## inward diffusion of O at the TiN(100) surface, θ_O = 1.4 atoms/nm², lowest surface minimum → lowest subsurface minimum ≤ 2.15 Å deep
rev-vdW-DF2 results
remark: not checked against measurements
overall barrier height excluding zero-point energy: 3.25 eV
zero-point energy correction to the barrier: -0.01 eV
pre-exponential factor at 300 °C: 2.6e+12 s⁻¹

## H/Si(100)-(2×1) with H-Si-Si-H dimers, etch step (*Si)2(*SiH)Si• + F2(g) → (*Si)2(*SiH)SiF + F(g) (the dangling bond taking F from F2), computational cell spanning 1.18 nm² in the surface plane
r²SCAN+rVV10 results
remark: this method missed its lab check on barriers; no saddle was found; other bonds change too; semilocal DFT tends to lower or remove radicals' barriers
ΔE_overall (maximum of later-state minus earlier-state energy, incl. desorption): 4.03 eV

## α-quartz SiO₂(10-10) at 7.6 vicinal silanol groups/nm², etch step (*O)SiF3 + HF(g) + NH3(g) → *OH + NH3(g) + SiF4(g) (HF breaking the last Si-O back bond, with NH3 as the proton's relay; once the site has reacted with 2 HF), computational cell spanning 1.31 nm² in the surface plane
rev-vdW-DF2//r²SCAN+rVV10 results
remark: r2SCAN+rVV10 missed its lab check on barriers; a better way to the gas may need less; a higher saddle may lie on the way; a proton is already shared or passed in the adsorbed state
ΔE_overall (maximum of later-state minus earlier-state energy, incl. desorption): 1.56 eV

## monoclinic HfO₂(-111) with hydroxyl coverages of 2.3 OH/nm² (terminal) and 2.3 OH/nm² (bridging), reaction O-H* + Cu(dmap)2 → O-Cu(dmap)* + Hdmap (first ligand exchange; dmap = 1-dimethylamino-2-propoxo), cell cross-section 1.31 nm² parallel to the surface
HSE06-D3(BJ)//r²SCAN+rVV10 results
remark: r2SCAN+rVV10 missed its lab check on barriers; the path ends above the lowest product, and the step's own rise may be far lower
ΔE‡_overall, largest rise from any state to a subsequent one, desorption step included: 2.20 eV